Simulation summary

Q: What does HSE06+D3 give for BTe [P-3m1]?
A: The calculated Eg^dir is 3.421 eV.